Computed values

formula  case  functional  mean distance from C to 3 Si neighbours (for the defect's C, 64-site cell, one k-point) [Å]  bond length Al-C (at the defect, 64-site cell, one k-point) [Å]
diamond cubic Si  pair made of a substitutional C impurity and a substitutional Al impurity (CSi–AlSi), charge state -1, C_3v symmetry  PBEsol at r2SCAN's lattice  1.975  2.090